Relaxed structures from a DFT study of these cases:
- the (11-21)[1-100] symmetric tilt grain boundary in hcp Ru; pulled along its normal at 0 K with the lateral lattice held, 40-site bicrystal 4.7 Å across at its narrowest with boundaries 13 Å apart
- a perfect crystal of hcp Ru; pulled normal to (11-21) at 0 K with the lateral lattice held and no shear, in its smallest cell

They can include metastable forms, forms that only their symmetry keeps from distorting, and reference structures, such as a clean host or a free molecule. Many lattices were held, and may come from another functional. Learned potentials proposed many of the starting structures, and made any amorphous part.

A periodic cell (40 Ru atoms), relaxed in RPBE with the lattice held, which leaves a tensile stress of 31.4 GPa along z:
40
Lattice="4.7375 0 0 -2.3688 4.5231 0 0 0 29.3197" pbc="T T T"
Ru 2.618 2.506 0.243
Ru 0.937 0.486 0.993
Ru 0.183 2.979 1.687
Ru 3.383 0.915 2.417
Ru 2.56 3.371 3.046
Ru 0.991 1.317 3.747
Ru 0.214 3.789 4.472
Ru 3.341 1.741 5.197
Ru -2.16 4.215 5.909
Ru 0.987 2.165 6.61
Ru 2.571 0.112 7.318
Ru 3.349 2.586 8.02
Ru 0.216 0.537 8.732
Ru 0.975 3.011 9.457
Ru 2.566 0.96 10.181
Ru -1.371 3.429 10.883
Ru 0.175 1.362 11.513
Ru 1.006 3.823 12.241
Ru 2.618 1.79 12.932
Ru -1.425 4.288 13.692
Ru -0.259 2.016 14.899
Ru 1.417 4.037 15.647
Ru 2.173 1.546 16.338
Ru -1.027 3.609 17.069
Ru -0.205 1.153 17.699
Ru 1.365 3.207 18.4
Ru 2.141 0.735 19.125
Ru -0.986 2.784 19.85
Ru 4.515 0.309 20.561
Ru 1.37 2.359 21.263
Ru -0.216 4.411 21.97
Ru -0.993 1.938 22.673
Ru 2.14 3.986 23.384
Ru 1.381 1.513 24.11
Ru -0.211 3.564 24.833
Ru 3.726 1.095 25.535
Ru 2.181 3.163 26.165
Ru 1.35 0.702 26.892
Ru -0.263 2.735 27.584
Ru 3.785 0.234 28.348

A periodic cell (40 Ru atoms), relaxed in RPBE with the lattice held, which leaves a tensile stress of 30.9 GPa along z:
40
Lattice="4.7375 0 0 -2.3688 4.5231 0 0 0 29.5161" pbc="T T T"
Ru 2.666 2.501 0.283
Ru 0.94 0.489 1.038
Ru 0.197 2.985 1.748
Ru 3.391 0.92 2.469
Ru 2.571 3.377 3.089
Ru 1.003 1.322 3.794
Ru 0.227 3.793 4.515
Ru 3.353 1.743 5.239
Ru -2.148 4.217 5.948
Ru 0.996 2.168 6.647
Ru 2.583 0.117 7.359
Ru 3.359 2.591 8.058
Ru 0.225 0.541 8.766
Ru 0.983 3.013 9.491
Ru 2.575 0.961 10.208
Ru -1.361 3.428 10.918
Ru 0.187 1.361 11.538
Ru 1.012 3.824 12.255
Ru 2.64 1.794 12.965
Ru -1.461 4.302 13.738
Ru -0.313 2.015 15.046
Ru 1.42 4.027 15.803
Ru 2.161 1.53 16.514
Ru -1.032 3.594 17.234
Ru -0.212 1.137 17.855
Ru 1.357 3.193 18.561
Ru 2.133 0.722 19.281
Ru -0.994 2.772 20.005
Ru 4.508 0.298 20.714
Ru 1.363 2.347 21.413
Ru -0.224 4.399 22.124
Ru -0.999 1.925 22.824
Ru 2.134 3.974 23.532
Ru 1.376 1.502 24.256
Ru -0.216 3.554 24.975
Ru 3.72 1.087 25.683
Ru 2.172 3.154 26.304
Ru 1.347 0.691 27.021
Ru -0.279 2.722 27.729
Ru 3.816 0.216 28.501

A periodic cell (2 Ru atoms), relaxed in r2SCAN with the lattice held, which leaves a tensile stress of 0.2 GPa along z:
2
Lattice="0 -0.8188 -2.5814 -2.3453 -0.4094 -1.2907 0 4.0689 -1.2907" pbc="T T T"
Ru -1.564 0.198 -2.905
Ru -0.781 2.643 -2.257

A periodic cell (2 Ru atoms), relaxed in r2SCAN with the lattice held, which leaves a tensile stress of 16.2 GPa along z:
2
Lattice="0 -0.8188 -2.6588 -2.3453 -0.4094 -1.3294 0 4.0689 -1.3294" pbc="T T T"
Ru -1.56 0.198 -2.992
Ru -0.785 2.643 -2.325

A periodic cell (2 Ru atoms), relaxed in r2SCAN with the lattice held, which leaves a tensile stress of 28.1 GPa along z:
2
Lattice="0 -0.8188 -2.7363 -2.3453 -0.4094 -1.3681 0 4.0689 -1.3681" pbc="T T T"
Ru -1.558 0.198 -3.079
Ru -0.787 2.642 -2.393

A periodic cell (2 Ru atoms), relaxed in r2SCAN with the lattice held, which leaves a tensile stress of 36.6 GPa along z:
2
Lattice="0 -0.8188 -2.8137 -2.3453 -0.4094 -1.4069 0 4.0689 -1.4069" pbc="T T T"
Ru -1.557 0.198 -3.166
Ru -0.788 2.642 -2.461

A periodic cell (2 Ru atoms), relaxed in r2SCAN with the lattice held, which leaves a tensile stress of 42.4 GPa along z:
2
Lattice="0 -0.8188 -2.8912 -2.3453 -0.4094 -1.4456 0 4.0689 -1.4456" pbc="T T T"
Ru -1.557 0.198 -3.253
Ru -0.788 2.642 -2.529

A periodic cell (2 Ru atoms), relaxed in r2SCAN with the lattice held, which leaves a tensile stress of 46.0 GPa along z:
2
Lattice="0 -0.8188 -2.9686 -2.3453 -0.4094 -1.4843 0 4.0689 -1.4843" pbc="T T T"
Ru -1.559 0.198 -3.34
Ru -0.786 2.642 -2.598

A periodic cell (2 Ru atoms), relaxed in r2SCAN with the lattice held, which leaves a tensile stress of 47.7 GPa along z:
2
Lattice="0 -0.8188 -3.046 -2.3453 -0.4094 -1.523 0 4.0689 -1.523" pbc="T T T"
Ru -1.564 0.198 -3.426
Ru -0.781 2.642 -2.666

A periodic cell (2 Ru atoms), relaxed in r2SCAN with the lattice held, which leaves a tensile stress of 47.9 GPa along z:
2
Lattice="0 -0.8188 -3.1235 -2.3453 -0.4094 -1.5617 0 4.0689 -1.5617" pbc="T T T"
Ru -1.57 0.198 -3.512
Ru -0.775 2.642 -2.735

A periodic cell (2 Ru atoms), relaxed in r2SCAN with the lattice held, which leaves a tensile stress of 46.7 GPa along z:
2
Lattice="0 -0.8188 -3.2009 -2.3453 -0.4094 -1.6005 0 4.0689 -1.6005" pbc="T T T"
Ru -1.578 0.198 -3.6
Ru -0.768 2.643 -2.802

A periodic cell (2 Ru atoms), relaxed in r2SCAN with the lattice held, which leaves a tensile stress of 44.7 GPa along z:
2
Lattice="0 -0.8188 -3.2784 -2.3453 -0.4094 -1.6392 0 4.0689 -1.6392" pbc="T T T"
Ru -1.589 0.198 -3.687
Ru -0.756 2.643 -2.87

A periodic cell (2 Ru atoms), relaxed in r2SCAN with the lattice held, which leaves a tensile stress of 42.1 GPa along z:
2
Lattice="0 -0.8188 -3.3558 -2.3453 -0.4094 -1.6779 0 4.0689 -1.6779" pbc="T T T"
Ru -1.605 0.198 -3.774
Ru -0.74 2.643 -2.937

A periodic cell (2 Ru atoms), relaxed in r2SCAN with the lattice held, which leaves a tensile stress of 47.4 GPa along z:
2
Lattice="0 -0.8188 -3.1622 -2.3453 -0.4094 -1.5811 0 4.0689 -1.5811" pbc="T T T"
Ru -1.573 0.198 -3.556
Ru -0.772 2.643 -2.769

A periodic cell (2 Ru atoms), relaxed in r2SCAN with the lattice held, which leaves a tensile stress of 47.7 GPa along z:
2
Lattice="0 -0.8188 -3.1429 -2.3453 -0.4094 -1.5714 0 4.0689 -1.5714" pbc="T T T"
Ru -1.571 0.198 -3.534
Ru -0.774 2.643 -2.752

A periodic cell (2 Ru atoms), relaxed in PBEsol with the lattice held, which leaves a tensile stress of 0.3 GPa along z:
2
Lattice="0 -0.8141 -2.5664 -2.3317 -0.4071 -1.2832 0 4.0454 -1.2832" pbc="T T T"
Ru -1.555 0.197 -2.888
Ru -0.777 2.627 -2.244
